defect chalcopyrite zinc aluminum telluride by r²SCAN → net magnetic moment μ 0.0 μ_B/atom
NaVO2(OH)2 (P2_12_12_1, No. 19) by DD-r²SCANH → calculated energy gap 7.4 eV